Crystal & Space group & System & Functional & Result \\
\hline
Si3C2 & Cm & -1.6% uniaxial strain along [010] & PBE & maximum distance from Si to its first-shell neighbors 2.394 angstrom; mean transverse normal strain 0.189 % \\
TiV$_{2}$HfSi$_{8}$ & Cm, #8 & biaxially strained by +0.5% in the (001) plane & r2SCAN & maximum distance from Si to its first-shell neighbors 3.237 angstrom; ε$_{⊥}$ (normal to the (001) plane) -0.309 % \\
MoW$_{2}$Si$_{6}$ & C222, #21 & biaxially strained by -3.6% in the (010) plane & LDA & maximum distance from Si to its first-shell neighbors 2.741 angstrom; ε$_{⊥}$ (normal to the (010) plane) 2.367 % \\
Al$_{2}$GeSiO$_{7}$ & Cm, #8 & biaxially strained by -0.75% in the (001) plane & PBEsol & maximum distance from Si to its first-shell neighbors 1.693 angstrom; ε$_{⊥}$ (normal to the (001) plane) 0.587 % \\
orthorhombic TiNiSi & Pnma & -1.5% biaxial strain in the (010) plane & PBEsol & maximum distance from Si to its first-shell neighbors 2.608 angstrom; ε$_{⊥}$ (normal to the (010) plane) 1.397 % \\
Ir2CoNi5Si8 & Pm & +1.5% biaxial strain in the (001) plane & PBE & maximum distance from Si to its first-shell neighbors 2.757 angstrom; ε$_{⊥}$ (normal to the (001) plane) -1.432 % \\
NiZrHf$_{2}$Si$_{4}$ & Pm, #6 & +1% axial strain in the [010] direction & r2SCAN & maximum distance from Si to its first-shell neighbors 3.025 angstrom; mean transverse normal strain -0.505 % \\
C54-TiSi$_{2}$ & - & at 4 gigapascals & PBEsol & maximum distance from Si to its first-shell neighbors 2.741 angstrom; relative volume variation -2.461 % \\
Sn$_{9}$Si$_{3}$O$_{16}$ & C222, #21 & biaxially strained by -3% in the (001) plane & r2SCAN & maximum distance from Si to its first-shell neighbors 1.882 angstrom; ε$_{⊥}$ (normal to the (001) plane) 1.260 % \\
WMo3Si8 & C2/m & +1.6% biaxial strain in the (001) plane & r2SCAN & maximum distance from Si to its first-shell neighbors 2.673 angstrom; ε$_{⊥}$ (normal to the (001) plane) -0.655 % \\
MgSiO$_{3}$ & C2/m, #12 & biaxially strained by -1.5% in the (100) plane & LDA & maximum distance from Si to its first-shell neighbors 1.687 angstrom; ε$_{⊥}$ (normal to the (100) plane) 1.564 % \\
Ni8Ge3Si5 & Cm & -2.4% uniaxial strain along [010] & PBEsol & maximum distance from Si to its first-shell neighbors 2.725 angstrom; mean transverse normal strain 1.067 % \\
SiGe & P2$_{1}$/m, #11 & biaxially strained by +2.4% in the (001) plane & PBE & maximum distance from Si to its first-shell neighbors 2.477 angstrom; ε$_{⊥}$ (normal to the (001) plane) -0.929 % \\
ZrHfSi$_{4}$ & Pmma, #51 & - & PBE & maximum distance from Si to its first-shell neighbors 2.987 angstrom \\
Ba3Al2Si2 & Immm & +1% biaxial strain in the (010) plane & PBEsol & maximum distance from Si to its first-shell neighbors 2.542 angstrom; ε$_{⊥}$ (normal to the (010) plane) -0.618 % \\
Ni$_{3}$PtGe$_{2}$Si$_{2}$ & Pm, #6 & biaxially strained by +1.5% in the (001) plane & PBEsol & maximum distance from Si to its first-shell neighbors 2.792 angstrom; ε$_{⊥}$ (normal to the (001) plane) -1.638 % \\
SiGe$_{5}$N$_{8}$ & Pm, #6 & biaxially strained by +3% in the (001) plane & r2SCAN & maximum distance from Si to its first-shell neighbors 1.820 angstrom; ε$_{⊥}$ (normal to the (001) plane) -2.367 % \\
Si$_{2}$CGe & Cm, #8 & biaxially strained by -1% in the (001) plane & rVV10 & maximum distance from Si to its first-shell neighbors 2.505 angstrom; ε$_{⊥}$ (normal to the (001) plane) 3.030 % \\
MnP-type NiSi & Pnma & - & PBE & maximum distance from Si to its first-shell neighbors 2.680 angstrom \\
TaTiSiGe & Pmmn, #59 & biaxially strained by -1.2% in the (100) plane & r2SCAN & maximum distance from Si to its first-shell neighbors 2.934 angstrom; ε$_{⊥}$ (normal to the (100) plane) 1.113 % \\
TiHf$_{2}$SiO$_{8}$ & Cmm2, #35 & - & PBE & maximum distance from Si to its first-shell neighbors 1.911 angstrom \\
TiV3Co4Si4 & Pm & +0.8% uniaxial strain along [100] & PBEsol & maximum distance from Si to its first-shell neighbors 2.580 angstrom; mean transverse normal strain -0.229 % \\
orthorhombic SiS$_{2}$ & - & - & PBE+D3(BJ) & maximum distance from Si to its first-shell neighbors 2.142 angstrom \\
Ti$_{3}$ZrSi$_{8}$ & C222, #21 & +1% axial strain in the [100] direction & PBEsol & maximum distance from Si to its first-shell neighbors 3.309 angstrom; mean transverse normal strain -0.071 % \\